compound & symmetry & case & theory & result \\
\hline
Y5ZrN6 & C2/m & - & rVV10 & density of states within about 0.4 eV of the Fermi energy 0.133 states/eV per atom \\
NbCr6Sn3Ge3 & P3m1 & - & MACE-MPA-0 (machine-learned potential) & heat of formation 0.13 eV per atom \\
Ta2Nb2CN & P3m1 & (11-20) surface plane, 6.2-Å-thick slab & r²SCAN+rVV10 & specific surface energy 3.51 J/m² \\
AuAgIn4 & P4/mmm & (1 0 1) surface plane, 11.3-Å-thick slab & DFT-HSE06 & workfunction 4.02 eV \\
LaY3Te4 & Cmmm & neutral N_i defect, 48 atoms per supercell, pure elements as reference & DFT-PBEsol & defect formation enthalpy ΔH_f -2.10 eV \\
In5AsSb4 & Cm & - & DFT-PBEsol & compression modulus 45 GPa \\
WMo2Te6 & P-6m2 & neutral Va_Te defect (site 2 of 3), 36-atom host supercell & LC-ωPBE & calculated largest spacing between adjacent energy levels near the Fermi level 4.782 eV; calculated highest occupied to lowest unoccupied eigenvalue gap 4.782 eV \\
Ag6ZnGa5 & C2/m & - & PET-OMAD-S (machine-learned potential) & VRH shear modulus G 19.88 GPa; Hill-averaged Young's modulus 55.57 GPa; polycrystalline Poisson's ratio ν (Hill average) 0.398; isotropic aggregate V_P 3.598 km/s; transverse acoustic velocity v_T in polycrystalline form 1.483 km/s; θ_D from elastic constants 197.3 K \\